First-principles data

hydroxylated α-cristobalite SiO2(101) (single silanols, 4.9 OH/nm²), Mo atom (in C3H7Cl3MoO; bonded to O and 3 Cl, and to 2 O of the surface) of the adsorbed product of the step O-MoCl4* + iPrOH → O-MoCl3(OiPr)* + HCl (earlier: MoCl5 binds at O-H and loses Cl as HCl), θ = 0.61 nm⁻² by r2SCAN ΔSCF on r2SCAN+rVV10 geometries (remark: not checked against measurements; the product may have lower forms; about the mean of a spin-split line; functionals disagree widely; less sure for a transition metal in a compound) => core-level Mo 3d5/2 binding-energy shift (relative to Mo bonded to 6 C in gaseous hexacarbonylmolybdenum) 3.23 eV, initial-state part of the Mo 3d5/2 shift (relative to Mo bonded to 6 C in gaseous hexacarbonylmolybdenum) 3.82 eV, final-state (screening) part of the Mo 3d5/2 shift (relative to Mo bonded to 6 C in gaseous hexacarbonylmolybdenum) -0.59 eV
the gas-phase dissociative electron attachment e⁻ + AsH(OH) → As(OH) + H⁻ by PBE0-D3(BJ)//ωB97X-D3(BJ) (remark: not checked against measurements) => thermochemical threshold energy at 0 K 2.17 eV